DFT results

HSE06 + Boltzmann transport with a constant relaxation time run on rock-salt YSb (Fm-3m), r2SCAN structure (remark: the same calculation in r2SCAN missed its lab check on Hall coefficients for a constant mean free path; without dispersion, so weakly bound layers or chains may lie too far apart; the mean Hall coefficient's sign depends on the scattering that is assumed) finished: ordinary RH at 295 K (low-field limit, negative if electron-like) = 8.00 ×10⁻¹⁰ m³/C
r²SCAN + Boltzmann transport with a constant relaxation time run on fluorite-type Sn2Pt, r2SCAN-relaxed structure (remark: this method missed its lab check on Hall coefficients for a constant mean free path; the mean Hall coefficient's sign depends on the scattering that is assumed) finished: ordinary RH at 295 K (low-field limit, negative if electron-like) = 0.950 ×10⁻¹⁰ m³/C
PBEsol + Boltzmann transport with a constant relaxation time run on tetragonal PdZr2H2 (I4/mmm, tetragonal), r2SCAN-relaxed structure (remark: the same calculation in r2SCAN missed its lab check on Hall coefficients for a constant mean free path) finished: initial slope dρ_H/dB of the ordinary Hall resistivity for B ∥ a at 295 K (negative if electron-like) = -0.932 ×10⁻¹⁰ m³/C, low-field ordinary RH (295 K, H ∥ c) = 0.482 ×10⁻¹⁰ m³/C, orientation-averaged normal Hall coefficient at 295 K (low field, negative for n-type conduction) = -0.460 ×10⁻¹⁰ m³/C
r²SCAN+SOC + Boltzmann transport with a constant mean free path run on orthorhombic Pd5La3Si (Imma, orthorhombic), DFT-r2SCAN optimised structure, a0 < c0 < b0 (remark: the same calculation in r2SCAN missed its lab check) finished: initial slope dρ_H/dB of the ordinary Hall resistivity for B ∥ a at 295 K (negative if electron-like) = -7.66 ×10⁻¹⁰ m³/C, ordinary RH (B ∥ b, B → 0, 295 K) = -2.50 ×10⁻¹⁰ m³/C, low-field ordinary RH (295 K, H ∥ c) = -4.47 ×10⁻¹⁰ m³/C, orientation-averaged normal Hall coefficient at 295 K (low field, negative for n-type conduction) = -4.87 ×10⁻¹⁰ m³/C
r²SCAN + Boltzmann transport with a constant relaxation time run on MnP-type PdSi (Pnma, orthorhombic), r2SCAN-relaxed structure, b < a < c (remark: this method missed its lab check on Hall coefficients for a constant mean free path) finished: initial slope dρ_H/dB of the ordinary Hall resistivity for B ∥ a at 295 K (negative if electron-like) = 0.547 ×10⁻¹⁰ m³/C, ordinary RH (B ∥ b, B → 0, 295 K) = -3.00 ×10⁻¹⁰ m³/C, low-field ordinary RH (295 K, H ∥ c) = 0.553 ×10⁻¹⁰ m³/C, orientation-averaged normal Hall coefficient at 295 K (low field, negative for n-type conduction) = -0.632 ×10⁻¹⁰ m³/C
r²SCAN + Boltzmann transport with a constant mean free path run on tetragonal Ir5Mg2B2As (P4/mbm, tetragonal), r2SCAN-relaxed structure (remark: this method missed its lab check; may not be converged; the bands' parts of the mean Hall coefficient nearly cancel, so unequal scattering could change even its sign; so anisotropic that a polycrystal's value can lie far from the mean) finished: initial slope dρ_H/dB of the ordinary Hall resistivity for B ∥ a at 295 K (negative if electron-like) = 2.08 ×10⁻¹⁰ m³/C, low-field ordinary RH (295 K, H ∥ c) = -5.39 ×10⁻¹⁰ m³/C, orientation-averaged normal Hall coefficient at 295 K (low field, negative for n-type conduction) = -0.408 ×10⁻¹⁰ m³/C
HSE06 + Boltzmann transport with a constant relaxation time run on tetragonal NiScC2 (P4/nmm, tetragonal), r2SCAN-relaxed structure (remark: the same calculation in r2SCAN missed its lab check on Hall coefficients for a constant mean free path; the mean Hall coefficient's sign depends on the scattering that is assumed) finished: initial slope dρ_H/dB of the ordinary Hall resistivity for B ∥ a at 295 K (negative if electron-like) = 0.756 ×10⁻¹⁰ m³/C, low-field ordinary RH (295 K, H ∥ c) = 2.35 ×10⁻¹⁰ m³/C, orientation-averaged normal Hall coefficient at 295 K (low field, negative for n-type conduction) = 1.29 ×10⁻¹⁰ m³/C
PBEsol + Boltzmann transport with a constant relaxation time run on hexagonal Cd2Lu (P6/mmm, hexagonal), r2SCAN-relaxed structure (remark: the same calculation in r2SCAN missed its lab check on Hall coefficients for a constant mean free path; the lattice has imaginary phonons at 295 K in one or more functionals; the mean Hall coefficient's sign depends on the scattering that is assumed) finished: initial slope dρ_H/dB of the ordinary Hall resistivity for B ∥ a at 295 K (negative if electron-like) = -1.03 ×10⁻¹⁰ m³/C, low-field ordinary RH (295 K, H ∥ c) = 2.70 ×10⁻¹⁰ m³/C, orientation-averaged normal Hall coefficient at 295 K (low field, negative for n-type conduction) = 0.214 ×10⁻¹⁰ m³/C